DFT results

formula & symmetry & theory & remark & mixing energy relative to CaPb4S5 and CaSn4S5 in the Immm structure [meV per atom] \\
\hline
CaSnPb3S5 & #44 & r²SCAN+rVV10 & doubtful: the cell and its end members may not have kept one structure & 4.164 \\
CaSn3PbS5 & #44 & vdW-DF3-opt1 & doubtful: it includes the strain energy of another functional's geometry & -0.058 \\